First-principles data

| Crystal | Space group | System | Functional | Remark | Result |
|---|---|---|---|---|---|
| Ti4ReSe8 | C2/m | - | SOGGA | - | density of states within about 0.4 eV of the Fermi energy 0.621 states/eV per atom |
| ZrTaSn2S8 | P2/m, monoclinic | +2.4% biaxial strain in the (100) plane, other dimensions held | r2SCAN+D3(BJ) | - | average nearest-neighbor distance ⟨dNN⟩ 2.526 Å; min. Ta–1NN distance 2.447 Å; largest Ta–ligand distance in the first coordination shell 2.506 Å |
| SnPt2STe4Se | Cm, monoclinic | - | HISS | - | density of states within about 0.2 eV of the Fermi energy 0.072 states/eV per atom |
| La8P4Se2S | C2/m | -2.4% uniaxial strain along [010], other dimensions held | HSE12+SOC | - | calculated band gap Eg 0.00 eV |
| AuPb | P21/m, monoclinic | - | PBEsol | - | lowest zone-centre optic mode frequency (negative when imaginary) 29.40 cm-1 |
| Ba5Sr3Ca2Zn2 | I4mm, tetragonal | I4mm order with 47% unlike pairs | r2SCAN | - | formation energy per atom -0.06 eV per atom |
| ilmenite-type CaSnO3 | - | - | PBEsol | doubtful | hole eff. mass (directional harmonic avg.) 2.167 m_0 |
| Cu2HfZr2S8 | C2/m | - | HSE06 | - | calculated band gap Eg 0.00 eV |